Calculated properties

crystal, space group, functional, remark, result, measured
MnU2O2Se3, I4/mmm, r2SCAN meta-GGA, -, largest atomic moment 4.19 μB; magnetisation 0.68 T; size of the spin polarisation at Fermi level 100 %; lead of parallel spins over the best other order 9 meV per magnetic atom, -
CsHg2AlF6, P4_2/mmc, r2SCAN meta-GGA, -, computed band gap 2.54 eV, -
rocksalt terbium antimonide, -, DFT (PBE), -, density 7.74 g/cm³; energy above competing phases -220 meV/atom; states at Fermi level 0.14 per eV per atom, -
Hg2SnSe4, I-4, an optimally tuned hybrid (PBE-based), -, tuned share of exact exchange at short range 25.3 %; spread of the Wannier function that it's tuned on 4.11 Å², -
U2Co2Sn, Pbam, r2SCAN meta-GGA, -, volume 18.8 Å³/atom, -
TaSCl3, C2/m, r2SCAN+rVV10, -, net magnetic moment 0.00 μB/atom, -
K3Au2O4, Cmcm, r2SCAN meta-GGA, -, formation energy -0.96 eV/atom, -
BaYMn2O6, Pmma, DFT (PBE), -, largest atomic moment 2.78 μB; magnetisation 0.00 T; size of the spin polarisation at Fermi level 0.0 %; lead of parallel spins over the best other order -8 meV per magnetic atom, -
KOs2O6, I4_122, r2SCAN+rVV10, -, computed band gap 0.00 eV, "KOs2O6 (phase not stated): band gap = 0 eV (a metal, no gap)"
MoTe3, Imm2, r2SCAN+D4, the magnetic order is undecided, largest atomic moment 0.34 μB; magnetisation 0.00 T; size of the spin polarisation at Fermi level 0.0 %; lead of parallel spins over the best other order -3 meV per magnetic atom, -
TaNb2SiB, Pmc2_1, DFT (PBE), -, density 9.40 g/cm³; energy above competing phases 59 meV/atom; cohesive energy 7.23 eV/atom; states at Fermi level 0.21 per eV per atom, -
FeCrO3, R-3, r2SCAN meta-GGA, -, volume 9.8 Å³/atom, -
Y2ScH3Te3, P-62m, r2SCAN+rVV10, -, bulk modulus 77 GPa, -
layered perovskite K2La2Ti3O10, -, r2SCAN+rVV10, -, density 4.95 g/cm³; energy above competing phases -3 meV/atom; cohesive energy 6.53 eV/atom, -
GdAu6Si2, P4/mmm, DFT (PBE), -, shear modulus 23.8 GPa; Young's modulus 67 GPa, -
ErWB2, Pnma, DFT (PBE), 4f moments left out, net magnetic moment 0.00 μB/atom, -